Calculated properties

Crystal	System	Method	Remark	Segregation energy relative to the equivalent site in bulk Al3Sc (negative if bound), most stable site [eV]
Co substituting for Sc at the Σ11 (113)[1-10] symmetric tilt grain boundary of L1₂ Al3Sc	number of solute atoms per unit GB area = 0.9 nm⁻²	r²SCAN	not checked against measurements	-1.11